Simulation summary

Task: estimate the GGA-PBE result for Ga2InP3 [P3m1, no. 156] (P = 8 GPa).
Answer: orientationally averaged effective hole mass (harmonic average) 0.240 m_0

Q: What does optB88-vdW give for macedonite (PTO) (-0.8% [110] uniaxial strain)?
A: The orientationally averaged effective hole mass (harmonic average) is 0.476 m_0.